Simulation summary

Formula  Symmetry  Theory  D(E) averaged from about 0.2 eV below to about 0.2 eV above EF [states/eV per atom]
orthorhombic LiMgIr4Sn4  Pmm2  DFT (r2SCAN)  0.395